First-principles data

Calculations on AcPaMo2O8 in I-4 with r2SCAN+U yield a nearest neighbours (Mo–O) of 1.95 Å, a nearest neighbours (Pa–O) of 2.30 Å and a nearest neighbours (Ac–O) of 2.49 Å.
Calculations on Pd8AlSb2 in C2/m with r2SCAN yield a field gradient Vzz (Al) of -1.63 ×10²¹ V/m², a field gradient's asymmetry (Al) of 0.91, a quadrupole coupling size (Al) of 5.79 MHz, a highest NQR line (Al) of 1.55 MHz, a field gradient Vzz (Sb) of 6.07 ×10²¹ V/m² and a field gradient's asymmetry (Sb) of 0.17.
With r2SCAN+rVV10, we obtain for BaYBr4 in C2/c a reflectance (450 nm) of 9 %, a reflectance (550 nm) of 8 %, a reflectance (633 nm) of 12 % and a reflectance (650 nm) of 15 %.
With r2SCAN, we obtain for LaMg2 in P6/mmm, #191 an interband ε2 (0.5 eV) of 65, an interband ε2 (0.75 eV) of 57, an interband ε2 (1 eV) of 41, an interband ε2 (1.25 eV) of 33, an interband ε2 (1.5 eV) of 35 and an interband ε2 (2 eV) of 18.
With r2SCAN, we obtain for Sr3Cu3Si in C2/m, #12 a formation energy of -0.2 eV per atom.
With r2SCAN+rVV10, we obtain for Ba3Ge2P4 in C2/c, #15 a mean Bader basin volume (Ba) of 28.2 Å³, a mean Bader basin volume (Ge) of 18.8 Å³ and a mean Bader basin volume (P) of 33.6 Å³.
Calculations on FrTaB2O6 in Pmn2_1, #31 with r2SCAN yield a nearest neighbours (B–O) of 1.35 Å, a nearest neighbours (Ta–O) of 1.87 Å and a nearest neighbours (Fr–O) of 3.17 Å.
With r2SCAN+rVV10, we obtain for Sr2RhPt3Bi4 in P-4m2, #115 a mean Bader basin volume (Sr) of 20.2 Å³, a mean Bader basin volume (Rh) of 23.3 Å³, a mean Bader basin volume (Pt) of 27.5 Å³ and a mean Bader basin volume (Bi) of 25.9 Å³.
With r2SCAN+rVV10, we obtain for K2PbSnSb2 in P3m1, #156 a field gradient Vzz (Pb) of -1.12 ×10²¹ V/m², a field gradient's asymmetry (Pb) of 0.00, a field gradient Vzz (Sn) of -2.17 ×10²¹ V/m² and a field gradient's asymmetry (Sn) of 0.00.
With r2SCAN+U, we obtain for Cs2UF6 in P-3m1, #164 an electrons per atom (filled shells, Cs 5p) of 5.9, a band centre from the valence band top (filled shells, Cs 5p) of -8.23 eV, an electrons per atom (filled shells, U 6d) of 1.2, a band centre from the valence band top (filled shells, U 6d) of -5.77 eV, an electrons per atom (filled shells, U 5f) of 2.7 and a band centre from the valence band top (filled shells, U 5f) of -1.42 eV.
With r2SCAN, we obtain for HfV4S8 in P63/mmc a largest spin moment within a sphere of 1.01 μB and a best other order less best altermagnet of -5.7 meV per magnetic atom.
With r2SCAN, we obtain for YZr3Al8 in P3m1 a states at the Fermi level of 0.40 per eV per atom.
With r2SCAN+rVV10 shifted to the HSE06 gap, we obtain for TcH6F12 in R-3, #148 a refractive index at long wavelengths of 1.56, an electronic permittivity of 2.44, a refractive index at 589 nm of 1.55, a birefringence at long wavelengths of 0.038, a birefringence at 589 nm of 0.030 and an onset of direct absorption at 1 per μm of 2.05 eV.
Calculations on MnRh2Ir in P4/mmm, #123 with r2SCAN yield a largest spin moment within a sphere of 3.60 μB.
Calculations on Y2Hf5Ir3 in Cmc21 with r2SCAN yield a volume of 21 Å³ per atom.
With r2SCAN+rVV10, we obtain for K3Br2Cl in P-3m1 a nearest neighbours (K–Cl) of 3.15 Å and a nearest neighbours (K–Br) of 3.25 Å.